{"formula": "diamond (Fd-3m) with Te on 1.56% of the C sites (2.8×10²¹ cm⁻³)", "case": "periodic array of neutral dopants, at the undoped r2SCAN lattice, site symmetry 3m, no spin-orbit coupling", "xc": "LAK on r²SCAN geometries", "remark": "not checked against measurements; another form is close in energy, and other methods may prefer it", "calculated centroid of the Te p-derived gap state above the VBM [eV]": 3.90, "calculated lower bound of the Te p defect band in the gap, referenced to the VB edge [eV]": 3.45, "calculated top of the tellurium p in-gap level with respect to the valence-band top [eV]": 4.11, "in-gap Te p-level filling [%]": 100, "Te character of the Te p-like in-gap state [%]": 37}